a shorted capacitor of polar (Pca21) Hf0.5Zr0.5O2 (111) between Ir(111) electrodes, 6 cation planes thick, ordered alloy, fcc Ir strained to fit the film, abrupt single-domain model, polarization counted from cubic fluorite, with 1/2 O removed and 1/2 N added for each outermost cation at its top interface, polarized away from the top interface, at the interface that the polarization points away from / r²SCAN+rVV10 (remark: not checked against measurements) / distance from the film's outermost cations to the electrode's first plane 2.83 Å / buckling of the electrode's first plane 0.18 Å / Bader charge of the nearer half of the electrode 1.09 e/nm² / mean Bader charge of the film's outermost N -1.18 e / mean Bader charge of the film's outermost O -1.26 e / greatest height of the film's N beyond its outermost cations 1.50 Å